monoclinic W₂Mo₂Te₅Se₃ (space group Pm); rVV10; cell length a 6.070 angstrom; cell length b 3.517 angstrom; lattice constant c 13.98 angstrom; ρ 7.981 g/cm^3; mean nearest-neighbour distance 2.659 angstrom; conventional unit cell angle β 91.17 deg